cluster of 4 Cu atoms on adsorbate-free tetragonal W<sub>2</sub>N(001) isostructural with β-Mo<sub>2</sub>N, minimum-energy surface-parallel geometry; DFT-PBEsol (remark: the surface is metastable, as it has a lower form); smallest Cu-Cu separation within the cluster: 2.49 Å; d<sub>min</sub> to surface N: 2.02 Å; Q<sub>Bader</sub> of the cluster: -0.77 e; cluster-projected net spin moment, Hirshfeld scheme: 0.0 μ_B; E<sub>adh</sub> (vs. isolated cluster at its as-adsorbed geometry, positive if bound): 11.68 eV
supported Cu_6 cluster on bare α-Al<sub>2</sub>O<sub>3</sub>(0001), minimum-energy surface-parallel geometry; r2SCAN+rVV10 (remark: the flat form isn't level); smallest Cu-Cu separation within the cluster: 2.37 Å; d<sub>min</sub> to surface O: 2.12 Å; Q<sub>Bader</sub> of the cluster: -0.06 e; cluster-projected net spin moment, Hirshfeld scheme: 0.0 μ_B; E<sub>adh</sub> (vs. isolated cluster at its as-adsorbed geometry, positive if bound): 5.97 eV
Cu_5/SiO<sub>2</sub>(101) (α-cristobalite, 4.9 Si-CH<sub>3</sub> nm⁻²), lowest in energy among the heaped or upright isomers; r2SCAN+rVV10; smallest Cu-Cu separation within the cluster: 2.29 Å; d<sub>min</sub> to surface O: 2.13 Å; Q<sub>Bader</sub> of the cluster: 0.04 e; cluster-projected net spin moment, Hirshfeld scheme: 0.8 μ_B; E<sub>adh</sub> (vs. isolated cluster at its as-adsorbed geometry, positive if bound): 1.30 eV
adsorbed copper cluster of 6 atoms on graphene, minimum-energy surface-parallel geometry; r2SCAN+rVV10 (remark: the flat form may be barely stable, or a saddle; the flat form isn't level); smallest Cu-Cu separation within the cluster: 2.33 Å; d<sub>min</sub> to surface C: 2.17 Å; Q<sub>Bader</sub> of the cluster: 0.30 e; cluster-projected net spin moment, Hirshfeld scheme: 0.0 μ_B; E<sub>adh</sub> (vs. isolated cluster at its as-adsorbed geometry, positive if bound): 1.78 eV
a 5-atom Cu cluster on bare Si0.5Ge0.5(100), with buckled dimers (p(2×2)), lowest flat-lying form; r2SCAN+rVV10; smallest Cu-Cu separation within the cluster: 2.39 Å; d<sub>min</sub> to surface Si: 2.28 Å; Q<sub>Bader</sub> of the cluster: 0.22 e; cluster-projected net spin moment, Hirshfeld scheme: 0.0 μ_B; E<sub>adh</sub> (vs. isolated cluster at its as-adsorbed geometry, positive if bound): 9.61 eV
Cu_5 cluster on monolayer MoSe<sub>2</sub>, lowest in energy among the heaped or upright isomers; r2SCAN+rVV10; smallest Cu-Cu separation within the cluster: 2.25 Å; d<sub>min</sub> to surface Se: 2.25 Å; Q<sub>Bader</sub> of the cluster: 0.38 e; cluster-projected net spin moment, Hirshfeld scheme: 0.6 μ_B; E<sub>adh</sub> (vs. isolated cluster at its as-adsorbed geometry, positive if bound): 3.13 eV
6-atom copper cluster on oxygen-covered W(110) (1/2 monolayer, three-fold hollows, 2×1), minimum-energy surface-parallel geometry; r2SCAN+rVV10; smallest Cu-Cu separation within the cluster: 2.29 Å; d<sub>min</sub> to surface O: 1.97 Å; Q<sub>Bader</sub> of the cluster: 0.72 e; cluster-projected net spin moment, Hirshfeld scheme: 0.0 μ_B; E<sub>adh</sub> (vs. isolated cluster at its as-adsorbed geometry, positive if bound): 8.86 eV
Cu_5 on clean MgO(100), minimum-energy surface-parallel geometry; r2SCAN+rVV10 (remark: the flat form isn't level); smallest Cu-Cu separation within the cluster: 2.31 Å; d<sub>min</sub> to surface O: 1.96 Å; Q<sub>Bader</sub> of the cluster: -0.30 e; cluster-projected net spin moment, Hirshfeld scheme: 0.7 μ_B; E<sub>adh</sub> (vs. isolated cluster at its as-adsorbed geometry, positive if bound): 2.77 eV
a 3-atom Cu cluster on bare RuO2(110), lowest heaped or upright form; DFT-PBEsol (remark: the slab's magnetism may be an artefact); smallest Cu-Cu separation within the cluster: 2.27 Å; d<sub>min</sub> to surface O: 1.86 Å; Q<sub>Bader</sub> of the cluster: 0.84 e; cluster-projected net spin moment, Hirshfeld scheme: 0.0 μ_B; E<sub>adh</sub> (vs. isolated cluster at its as-adsorbed geometry, positive if bound): 5.07 eV
5-atom Cu nanocluster on adsorbate-free beta-Si<sub>3</sub>N<sub>4</sub>(0001), lowest in energy among the heaped or upright isomers; r2SCAN+rVV10 (remark: the surface is metastable, as it has a lower form); smallest Cu-Cu separation within the cluster: 2.33 Å; d<sub>min</sub> to surface N: 1.89 Å; Q<sub>Bader</sub> of the cluster: 0.98 e; cluster-projected net spin moment, Hirshfeld scheme: 0.5 μ_B; E<sub>adh</sub> (vs. isolated cluster at its as-adsorbed geometry, positive if bound): 10.77 eV
Cu cluster with 6 atoms on a free-standing MoS<sub>2</sub> single layer containing V_S at one in 16 top S sites, lowest in energy among the heaped or upright isomers; r2SCAN+rVV10; smallest Cu-Cu separation within the cluster: 2.36 Å; d<sub>min</sub> to surface S: 2.22 Å; Q<sub>Bader</sub> of the cluster: 0.85 e; cluster-projected net spin moment, Hirshfeld scheme: 0.6 μ_B; E<sub>adh</sub> (vs. isolated cluster at its as-adsorbed geometry, positive if bound): 6.11 eV
a 3-atom Cu cluster on Si(100)-(2×1), with one H on each dimer atom, lowest heaped or upright form; r2SCAN+rVV10; smallest Cu-Cu separation within the cluster: 2.28 Å; d<sub>min</sub> to surface H: 1.62 Å; Q<sub>Bader</sub> of the cluster: -0.04 e; cluster-projected net spin moment, Hirshfeld scheme: 0.3 μ_B; E<sub>adh</sub> (vs. isolated cluster at its as-adsorbed geometry, positive if bound): 3.43 eV
a 5-atom Cu cluster on monolayer MoTe2, lowest heaped or upright form; r2SCAN+rVV10; smallest Cu-Cu separation within the cluster: 2.37 Å; d<sub>min</sub> to surface Te: 2.63 Å; Q<sub>Bader</sub> of the cluster: 0.24 e; cluster-projected net spin moment, Hirshfeld scheme: 0.5 μ_B; E<sub>adh</sub> (vs. isolated cluster at its as-adsorbed geometry, positive if bound): 3.48 eV
a 2-atom Cu cluster on hydroxylated monoclinic HfO2(-111), with 2.3 terminal OH and 2.3 bridging OH per nm², lowest flat-lying form; r2SCAN+rVV10; smallest Cu-Cu separation within the cluster: 2.27 Å; d<sub>min</sub> to surface O: 2.01 Å; Q<sub>Bader</sub> of the cluster: 0.15 e; cluster-projected net spin moment, Hirshfeld scheme: 0.0 μ_B; E<sub>adh</sub> (vs. isolated cluster at its as-adsorbed geometry, positive if bound): 2.79 eV
Cu_5 cluster on the bare buckled-dimer Ge(100) surface in its p(2×2) cell, lowest in energy among the heaped or upright isomers; r2SCAN+rVV10 (remark: may include a change of the surface itself; an atom lies within the surface); smallest Cu-Cu separation within the cluster: 2.39 Å; d<sub>min</sub> to surface Ge: 2.42 Å; Q<sub>Bader</sub> of the cluster: 0.45 e; cluster-projected net spin moment, Hirshfeld scheme: 0.0 μ_B; E<sub>adh</sub> (vs. isolated cluster at its as-adsorbed geometry, positive if bound): 9.16 eV
Cu(100)-supported Cu6 cluster, minimum-energy surface-parallel geometry; r2SCAN+rVV10; smallest Cu-Cu separation within the cluster: 2.46 Å; d<sub>min</sub> to surface Cu: 2.40 Å; Q<sub>Bader</sub> of the cluster: -0.12 e; cluster-projected net spin moment, Hirshfeld scheme: 0.0 μ_B; E<sub>adh</sub> (vs. isolated cluster at its as-adsorbed geometry, positive if bound): 12.64 eV
Cu_6 on clean AlN(10-10), minimum-energy surface-parallel geometry; r2SCAN+rVV10 (remark: the flat form isn't level); smallest Cu-Cu separation within the cluster: 2.33 Å; d<sub>min</sub> to surface N: 1.91 Å; Q<sub>Bader</sub> of the cluster: -0.51 e; cluster-projected net spin moment, Hirshfeld scheme: 0.0 μ_B; E<sub>adh</sub> (vs. isolated cluster at its as-adsorbed geometry, positive if bound): 7.98 eV
4-atom Cu cluster on bare hexagonal La2O3(0001), minimum-energy surface-parallel geometry; r2SCAN+rVV10; smallest Cu-Cu separation within the cluster: 2.27 Å; d<sub>min</sub> to surface O: 1.93 Å; Q<sub>Bader</sub> of the cluster: -0.02 e; cluster-projected net spin moment, Hirshfeld scheme: 0.0 μ_B; E<sub>adh</sub> (vs. isolated cluster at its as-adsorbed geometry, positive if bound): 3.67 eV
6-atom Cu cluster on TiN(111), with a full layer of O in the places of the next N, and H on one O in three, minimum-energy surface-parallel geometry; r2SCAN+rVV10 (remark: an idealized termination; the flat form isn't level); smallest Cu-Cu separation within the cluster: 2.34 Å; d<sub>min</sub> to surface O: 1.92 Å; Q<sub>Bader</sub> of the cluster: 0.51 e; cluster-projected net spin moment, Hirshfeld scheme: 0.0 μ_B; E<sub>adh</sub> (vs. isolated cluster at its as-adsorbed geometry, positive if bound): 3.58 eV
a 5-atom Cu cluster on 4H-SiC(0001), with one H on each top Si atom, lowest flat-lying form; r2SCAN+rVV10 (remark: the flat form isn't level); smallest Cu-Cu separation within the cluster: 2.32 Å; d<sub>min</sub> to surface H: 1.58 Å; Q<sub>Bader</sub> of the cluster: 0.09 e; cluster-projected net spin moment, Hirshfeld scheme: 0.7 μ_B; E<sub>adh</sub> (vs. isolated cluster at its as-adsorbed geometry, positive if bound): 1.66 eV
a 6-atom Cu cluster on bare TiC(100), lowest flat-lying form; r2SCAN+rVV10; smallest Cu-Cu separation within the cluster: 2.33 Å; d<sub>min</sub> to surface C: 1.94 Å; Q<sub>Bader</sub> of the cluster: 0.30 e; cluster-projected net spin moment, Hirshfeld scheme: 0.0 μ_B; E<sub>adh</sub> (vs. isolated cluster at its as-adsorbed geometry, positive if bound): 10.28 eV
Cu6 cluster on Ru(0001), minimum-energy surface-parallel geometry; r2SCAN+rVV10; smallest Cu-Cu separation within the cluster: 2.52 Å; d<sub>min</sub> to surface Ru: 2.49 Å; Q<sub>Bader</sub> of the cluster: 0.14 e; cluster-projected net spin moment, Hirshfeld scheme: 0.0 μ_B; E<sub>adh</sub> (vs. isolated cluster at its as-adsorbed geometry, positive if bound): 12.29 eV
Cu_3 cluster on a 1T-SnS<sub>2</sub> monolayer, minimum-energy surface-parallel geometry; r2SCAN+rVV10; smallest Cu-Cu separation within the cluster: 2.31 Å; d<sub>min</sub> to surface S: 2.16 Å; Q<sub>Bader</sub> of the cluster: 0.69 e; cluster-projected net spin moment, Hirshfeld scheme: 0.0 μ_B; E<sub>adh</sub> (vs. isolated cluster at its as-adsorbed geometry, positive if bound): 3.79 eV
a 2-atom Cu cluster on Ir(111), lowest flat-lying form; r2SCAN+rVV10; smallest Cu-Cu separation within the cluster: 2.55 Å; d<sub>min</sub> to surface Ir: 2.47 Å; Q<sub>Bader</sub> of the cluster: 0.46 e; cluster-projected net spin moment, Hirshfeld scheme: 0.0 μ_B; E<sub>adh</sub> (vs. isolated cluster at its as-adsorbed geometry, positive if bound): 5.60 eV
Cu2 cluster on Rh(111), minimum-energy surface-parallel geometry; DFT-PBEsol; smallest Cu-Cu separation within the cluster: 2.48 Å; d<sub>min</sub> to surface Rh: 2.45 Å; Q<sub>Bader</sub> of the cluster: 0.27 e; cluster-projected net spin moment, Hirshfeld scheme: 0.0 μ_B; E<sub>adh</sub> (vs. isolated cluster at its as-adsorbed geometry, positive if bound): 4.94 eV
Cu2 cluster on Al(111), minimum-energy surface-parallel geometry; r2SCAN+rVV10; smallest Cu-Cu separation within the cluster: 2.42 Å; d<sub>min</sub> to surface Al: 2.38 Å; cluster-projected net spin moment, Hirshfeld scheme: 0.0 μ_B; E<sub>adh</sub> (vs. isolated cluster at its as-adsorbed geometry, positive if bound): 4.58 eV
a 6-atom Cu cluster on Mo(110), with half a layer of O in threefold hollows (2×1), lowest heaped or upright form; r2SCAN+rVV10; smallest Cu-Cu separation within the cluster: 2.33 Å; d<sub>min</sub> to surface O: 1.91 Å; Q<sub>Bader</sub> of the cluster: 0.54 e; cluster-projected net spin moment, Hirshfeld scheme: 0.0 μ_B; E<sub>adh</sub> (vs. isolated cluster at its as-adsorbed geometry, positive if bound): 8.31 eV
Cu_4 on clean InP(110), minimum-energy surface-parallel geometry; r2SCAN+rVV10; smallest Cu-Cu separation within the cluster: 2.28 Å; d<sub>min</sub> to surface P: 2.19 Å; Q<sub>Bader</sub> of the cluster: 0.22 e; cluster-projected net spin moment, Hirshfeld scheme: 0.0 μ_B; E<sub>adh</sub> (vs. isolated cluster at its as-adsorbed geometry, positive if bound): 6.86 eV
Cu_6 cluster supported on bare rutile TiO<sub>2</sub>(110), lowest in energy among the heaped or upright isomers; r2SCAN+rVV10 (remark: depends on the slab's thickness); smallest Cu-Cu separation within the cluster: 2.32 Å; d<sub>min</sub> to surface O: 1.97 Å; Q<sub>Bader</sub> of the cluster: 1.61 e; cluster-projected net spin moment, Hirshfeld scheme: 0.0 μ_B; E<sub>adh</sub> (vs. isolated cluster at its as-adsorbed geometry, positive if bound): 6.39 eV
Cu_5 cluster on a 1T-HfS<sub>2</sub> monolayer, lowest in energy among the heaped or upright isomers; r2SCAN+rVV10; smallest Cu-Cu separation within the cluster: 2.33 Å; d<sub>min</sub> to surface S: 2.20 Å; Q<sub>Bader</sub> of the cluster: 1.53 e; cluster-projected net spin moment, Hirshfeld scheme: 0.0 μ_B; E<sub>adh</sub> (vs. isolated cluster at its as-adsorbed geometry, positive if bound): 6.75 eV
Cu_4 on clean NiAl(110), lowest in energy among the heaped or upright isomers; r2SCAN+rVV10; smallest Cu-Cu separation within the cluster: 2.35 Å; d<sub>min</sub> to surface Ni: 2.38 Å; Q<sub>Bader</sub> of the cluster: -0.85 e; cluster-projected net spin moment, Hirshfeld scheme: 0.0 μ_B; E<sub>adh</sub> (vs. isolated cluster at its as-adsorbed geometry, positive if bound): 7.89 eV
Cu6 cluster on Pt(111), minimum-energy surface-parallel geometry; r2SCAN+rVV10 (remark: the program warned about an electronic state); smallest Cu-Cu separation within the cluster: 2.50 Å; d<sub>min</sub> to surface Pt: 2.47 Å; Q<sub>Bader</sub> of the cluster: 1.35 e; cluster-projected net spin moment, Hirshfeld scheme: 0.0 μ_B; E<sub>adh</sub> (vs. isolated cluster at its as-adsorbed geometry, positive if bound): 12.49 eV